First-principles data

Mn on Ga's site at the Ga core of the Frank partial of vacancy type in gallium(III) arsenide in F-43m, #216 (Burgers vector b = 1/3⟨111⟩, dislocation line ∥ ⟨110⟩, stacking fault plane (111), most stable core found, defect spacing along the line 16.0 Å) was studied in r2SCAN meta-GGA (remark: not checked against measurements; includes the potential of a charged line, which depends on the cell), where its transition level above the bulk valence band (0/-1, at the core) equals 0.25 eV. Within r2SCAN meta-GGA, interstitial F at the Al core of the 30° Shockley partial in AlP in F-43m (Burgers vector 1/6⟨112⟩, line along ⟨110⟩, glide plane (111), core structure: glide set, with its core atoms paired along the line, one defect per 15.5 Å of line) (remark: not checked against measurements) is found to have a transition level above the bulk valence band (+1/-1, in the bulk) of 0.33 eV. S on Sb's site at the Sb core of the 90° Shockley partial in gallium(III) antimonide in F-43m, #216 (Burgers vector 1/6⟨112⟩, line along ⟨110⟩, glide plane (111), core structure: glide set, with the double-period reconstruction, one defect per 17.3 Å of line) was studied in HSE06 on r²SCAN geometries (remark: not checked against measurements; includes the potential of a charged line, which depends on the cell; an electronic state is unsure), where its transition level above the bulk valence band (-1/-3, at the core) equals 0.51 eV. Within r2SCAN meta-GGA, Ga on P's site at the In core of the 90° Shockley partial in indium(III) phosphide in F-43m, #216 (Burgers vector 1/6⟨112⟩, line along ⟨110⟩, glide plane (111), core structure: glide set, with the double-period reconstruction, one defect per 16.7 Å of line) (remark: not checked against measurements; includes the potential of a charged line, which depends on the cell) is found to have a transition level above the bulk valence band (+2/+1, at the core) of 0.59 eV and a transition level above the bulk valence band (+1/0, at the core) of 0.60 eV. Within r2SCAN meta-GGA, Ni on Ga's site at the P core of the Lomer edge dislocation in gallium(III) phosphide in F-43m, #216 (Burgers vector 1/2⟨110⟩, line along ⟨110⟩, glide plane (001), core structure: 5/7 ring, one defect per 15.4 Å of line) (remark: not checked against measurements; includes the potential of a charged line, which depends on the cell; the crystal between the cell's cores is strongly sheared) is found to have a transition level above the bulk valence band (-1/-2, at the core) of 0.84 eV. N on Si's site at the C core of the 30° Shockley partial in carborundum in F-43m, #216 (Burgers vector 1/6⟨112⟩, line along ⟨110⟩, glide plane (111), core structure: glide set, with its core atoms paired along the line, one defect per 12.3 Å of line) was studied in r2SCAN meta-GGA (remark: not checked against measurements), where its transition level above the bulk valence band (+1/0, in the bulk) equals 1.35 eV.